Computed values

formula & space group & system & method & remark & result \\
\hline
amorphous Ta2O5 with 4.7 OH per nm² & - & HfCl4 adsorbed on a full inhibitor layer of acetylacetone (enol) (bound by Hacac + OH* → C5H7O2* + H2O; 3.1 per nm²), less one molecule per cell,, 1.27 nm² cell, gas at 10 Pa & transition-state theory on HSE06-D3(BJ)//r²SCAN+rVV10 & not checked against measurements; one patch of a glass that a learned potential made; the slab has a lower form; with estimated vibrations & log10(θ) at adsorption-desorption equilibrium for the intact molecule, 250 °C, reactions ignored 0.0 \\
RP-phase Sr$_{3}$Ti$_{2}$O$_{7}$ with 1 Pb_Sr per 2 f.u. & - & P1 crystal, free of mechanical stress & HSE06 on r²SCAN+rVV10 geometries & not checked against measurements & theoretical band-gap energy 2.5 eV \\
cleavage of the Si–N bond of Si(OH)$_{2}$-NH in cyclic Si(OH)$_{2}$NH(SiH$_{2}$NH)$_{3}$, a cluster model for silicon nitride, by aqueous HF$_{2}$⁻ & - & microsolvated by 3 extra waters, 1 mol/L etchant, associative route, not the most favorable path found & LC-ωPBE-D3(BJ)/SMD//B3LYP-D4 & this method missed its lab check; ωB97M-V's Si-N barriers are far below those from measured etch rates & activation free energy at 25 °C (largest rise from the reactants or any earlier minimum) 64.7 kJ mol⁻¹ \\
amorphous Ga-Zn oxide (Ga:Zn = 5:1) & - & O vacancy (charge +1; the missing O was bonded to 3 Ga; nearest metals Ga at 1.9 Å, Ga at 2.1 Å, Ga at 2.2 Å, Zn at 2.9 Å and Ga at 3.0 Å) & HSE06 & not checked against measurements; a learned potential made the glass; it may ionize in a larger cell & energy with respect to the mean of the two adjacent charge states (positive means this state is never stable) 0.57 eV \\
loss of one H atom from adsorbed CH$_{2}$CHC to the surface, forming CH$_{2}$CC* and H*, on Al-terminated Al$_{3}$Ti(110) & - & - & harmonic transition-state theory on optB88-vdW//rev-vdW-DF2 & the same calculation in rev-vdW-DF2 missed its lab check on barriers & log10(k$_{f}$/s⁻¹) at 200 °C 2.3; log10(k$_{f}$/s⁻¹) at 300 °C 4.3; log10(k$_{f}$/s⁻¹) at 400 °C 5.7; log10 of the reverse rate constant in s⁻¹ at 300 °C, per site at unit coverages 7.4 \\
electron-attachment-induced dissociation of gaseous GeCl into Cl⁻ and a neutral germanium atom & - & - & CCSD(T)//ωB97X-D3(BJ) & not checked against measurements; an atom's spin-orbit lowering may be too small & thermodynamic threshold (T = 0 K) 0.45 eV \\
indium gallium zinc oxide & P2/m & nearest-neighbor H$_\text{i}$–F$_\text{i}$ pair, cations ordered, energetically most favourable configuration at each charge & DD-r²SCAN & not checked against measurements & lowest principal value of the force dipole tensor at defect charge q = 0 (positive when it dilates the crystal) 9.1 eV; intermediate eigenvalue of the elastic dipole tensor in charge state 0 (positive for lattice expansion) 18.1 eV; largest principal value of the elastic dipole tensor in charge state 0 (positive for lattice expansion) 19.7 eV \\
reaction Si2* → 2 Si* on Si-terminated NiSi2(111) & - & - & rev-vdW-DF2 & this method missed its lab check; an adsorbate's atoms are at most weakly bonded to each other & activation energy (E$_{a}$) relative to the adsorbed reactant state 0.05 eV \\
the aqueous cleavage of the Si-N bond of Si(NH2)(OH)2-NHSiH3 (a cluster model of silicon nitride) by acid hydrolysis with H3O⁺ & - & 3 further explicit waters, etchant at 1 mol/L, associative path & LC-ωPBE-D3(BJ)/SMD//B3LYP-D4 & this method missed its lab check & G(TS4) − G(separated reactants) for Si-N cleavage at 25 °C -24.8 kJ mol⁻¹; relative free energy of the product complex (PC) at 25 °C, with the sum of the isolated reactants set to zero -54.5 kJ mol⁻¹ \\
isolated neutral O–P diatomic system & - & lowest-energy electronic solution found, vs. two non-interacting atoms & scalar-relativistic PBE0 & not checked against measurements & interaction potential at an internuclear distance of 0.1 Å 9043.0 eV; interaction potential at an internuclear distance of 0.125 Å 6353.4 eV; interaction potential at an internuclear distance of 0.15 Å 4702.0 eV; interaction potential at an internuclear distance of 0.2 Å 2832.2 eV; interaction potential at an internuclear distance of 0.25 Å 1815.6 eV; interaction potential at an internuclear distance of 0.3 Å 1205.3 eV \\
N_O defect in a-In-Zn-O (In/Zn = 1/3) & - & at an O site with original Zn–O bonds of 1.92 and 2.15 Å and In–O bonds of 2.17 and 2.43 Å & r²SCAN & a learned potential made the glass; not checked against measurements, and a related check on crystals missed; the RPA puts such levels lower in energy; one site in one model; includes a lasting rearrangement of the glass & E$_{c}$ − ε(-/+) 0.59 eV \\
wurtzite GaN & P63mc & Li on Ga's site, net spin 3 μB at charge +1 and 2 μB at charge 0 & HISS & the same atoms are lower as another defect; the spin is unsure; from an extrapolated curve; such barriers missed their lab check, and real ones can be far lower & height of the crossing point above the initial-state minimum in the configuration coordinate diagram, electron capture at q = +1 2.35 eV; classical h⁺ capture barrier (CCD curve crossing, q$_{initial}$ = 0) 0.04 eV; Marcus barrier height for hole trapping at the defect with charge 0 0.04 eV \\